Simulation summary

Q: What does r2SCAN give for an O atom (bonded to 3 In and 1 Zn; 2.74 Å from the defect) at interstitial H (charge -1; as H on metal; nearest metals In at 1.9 Å, Zn at 1.9 Å, Zn at 2.4 Å, In at 2.5 Å and Ga at 3.2 Å) in amorphous InGaZnO_x (In/Ga/Zn molar ratio 5/1/6) (remark: such values missed their lab check; a learned potential made the glass; usually not the lowest form at this charge)?
A: The NQCC C_Q for ¹⁷O is 2.55 MHz and the EFG asymmetry parameter η is 0.47.

Q: What does ωB97M-V/SMD//B3LYP-D4 give for silicon nitride Si-N hydrolysis (aqueous, H₂PO₄⁻-assisted, cluster model Si(NHSiH₃)₂(NH₂)-NH₂) (3 additional explicit water molecules, 1 M etchant, associative mechanism) (remark: this method missed its lab check)?
A: The electronic energy of the exit-channel complex relative to the separated-reactant asymptote is -136.9 kJ/mol.